Simulation summary

Compound	Symmetry	Case	Theory	Remark	Result
ordered Hf<sub>0.5</sub>Zr<sub>0.5</sub>SiO<sub>4</sub>	No. 119	-0.5% biaxial strain in the (110) plane	PET-OMat-S (machine-learned potential)	-	energy relative to the unstrained cell 0.558 meV/atom; mean in-plane stress, positive in tension -1.615 GPa
BiSb<sub>3</sub>Te<sub>6</sub>	No. 160	-3.6% uniaxial strain along [1-100], other dimensions held	PBE+D3	-	energy relative to the unstrained cell 11.15 meV/atom; uniaxial stress, positive in tension -3.062 GPa
PbSnSeTe	No. 123	+3.6% biaxial strain in the (001) plane	PET-OMat-S (machine-learned potential)	-	energy relative to the unstrained cell 25.27 meV/atom; mean in-plane stress, positive in tension 3.205 GPa
WMo<sub>2</sub>	No. 164	-1% biaxial strain in the (0001) plane	LDA	doubtful	energy relative to the unstrained cell 4.348 meV/atom
LiLaSb2	P4/nmm	-1.5% biaxial strain in the (001) plane	PET-MAD-S 1.6 (machine-learned potential)	-	energy relative to the unstrained cell 4.022 meV/atom; mean in-plane stress, positive in tension -1.621 GPa
titanium orthosilicate (TiSiO<sub>4</sub>)	No. 3	+1.5% uniaxial strain along [010]	PBEsol	-	energy relative to the unstrained cell 0.343 meV/atom; uniaxial stress, positive in tension 0.624 GPa
CuAu-ordered GaSb<sub>0.5</sub>As<sub>0.5</sub>	No. 115	+1.6% biaxial strain in the (110) plane	MACE-MPA-0 (machine-learned potential)	-	energy relative to the unstrained cell 2.921 meV/atom; mean in-plane stress, positive in tension 1.072 GPa
ordered W<sub>0.5</sub>Mo<sub>0.5</sub>O<sub>3</sub>	No. 74	+1.8% shear strain between [010] and [001]	r2SCAN	-	energy relative to the unstrained cell 0.766 meV/atom; shear stress 0.962 GPa
Ta3V3B8	Cm	-2.4% biaxial strain in the (001) plane	MACE-MPA-0 (machine-learned potential)	-	energy relative to the unstrained cell 22.68 meV/atom; mean in-plane stress, positive in tension -16.08 GPa
rock-salt BaS	Fm-3m	+2% uniaxial strain along [110], other dimensions held	AM05	-	energy relative to the unstrained cell 3.167 meV/atom; uniaxial stress, positive in tension 1.531 GPa
ordered In<sub>0.5</sub>Ga<sub>0.5</sub>As<sub>0.5</sub>Sb<sub>0.5</sub>	No. 160	-1.5% biaxial strain in the (0001) plane	PET-OMAD-S (machine-learned potential)	-	energy relative to the unstrained cell 3.336 meV/atom; mean in-plane stress, positive in tension -1.271 GPa
LiAlH4	P-43m	+1.5% biaxial strain in the (110) plane	PBEsol	-	energy relative to the unstrained cell 0.385 meV/atom; mean in-plane stress, positive in tension 0.546 GPa
Bi<sub>3</sub>Sb	No. 160	+0.5% biaxial strain in the (0001) plane	PET-OMAD-S (machine-learned potential)	-	energy relative to the unstrained cell 0.368 meV/atom; mean in-plane stress, positive in tension 0.338 GPa
Hf<sub>3</sub>S<sub>4</sub>Se<sub>2</sub>	-	free-standing 2D crystal, +0.5% uniaxial strain in its plane, at right angles to a shortest lattice vector	SevenNet-0 (machine-learned potential)	-	energy relative to the unstrained cell 0.172 meV/atom; uniaxial stress, positive in tension 0.281 N/m
Zn3S2Se	Cc	-2.4% uniaxial strain along [100], other dimensions held	LDA	-	energy relative to the unstrained cell 5.580 meV/atom; uniaxial stress, positive in tension -3.471 GPa
2H-silver aluminate	-	+1.5% biaxial strain in the (0001) plane	PBE+D3(BJ)	-	energy relative to the unstrained cell 5.443 meV/atom; mean in-plane stress, positive in tension 4.885 GPa
InGaSe2	R3m	-0.8% biaxial strain in the (0001) plane	PBEsol+D3(BJ)	-	energy relative to the unstrained cell 1.162 meV/atom; mean in-plane stress, positive in tension -0.823 GPa
ReO3-type aluminum fluoride	-	-1% biaxial strain in the (001) plane	r²SCAN+D3(BJ)	-	energy relative to the unstrained cell 3.366 meV/atom; mean in-plane stress, positive in tension -3.679 GPa
ordered Si<sub>0.5</sub>Ge<sub>0.5</sub>	No. 156	+0.5% uniaxial strain along [1-100]	LDA	-	energy relative to the unstrained cell 0.211 meV/atom; uniaxial stress, positive in tension 0.755 GPa
Sc<sub>3</sub>NiSi<sub>3</sub>	No. 12	-4.5% biaxial strain in the (001) plane	MACE-MPA-0 (machine-learned potential)	-	energy relative to the unstrained cell 45.88 meV/atom; mean in-plane stress, positive in tension -10.43 GPa
diamond (carbon)	-	+0.5% biaxial strain in the (001) plane	PBE	-	energy relative to the unstrained cell 0.937 meV/atom; mean in-plane stress, positive in tension 5.623 GPa
In<sub>6</sub>PAs<sub>3</sub>Sb<sub>2</sub>	No. 156	-2.4% biaxial strain in the (0001) plane	PET-MAD-S 1.6 (machine-learned potential)	-	energy relative to the unstrained cell 11.11 meV/atom; mean in-plane stress, positive in tension -2.554 GPa
Zr<sub>2</sub>TiMoSi<sub>8</sub>	No. 3	+1% uniaxial strain along [100]	PET-OMat-S (machine-learned potential)	-	energy relative to the unstrained cell 0.995 meV/atom; uniaxial stress, positive in tension 2.095 GPa
Li2O	Fm-3m	+2.4% biaxial strain in the (001) plane	SevenNet-l3i5 (machine-learned potential)	-	energy relative to the unstrained cell 5.927 meV/atom; mean in-plane stress, positive in tension 4.553 GPa